- Ir(111)-(2×2) with 0.25 ML of O in fcc sites, surface Ir atom (bonded to O and 9 Ir, and to C of the adsorbate; 1.1 Å below the adsorbate-free surface's top heavy atom; one of 2 alike) beside intact adsorbed CH2, coverage 0.98 per nm²: RPBE ΔSCF on r²SCAN+rVV10 geometries (remark: partly dissociated, with a bond stretched by over 18%; at best metastable, as a reacted form is lower) EB(Ir 4f7/2) (EF = 0, calibrated to one experimental line) 60.98 eV, EB(Ir 4f7/2) − EB(substrate Ir 4f7/2) 0.17 eV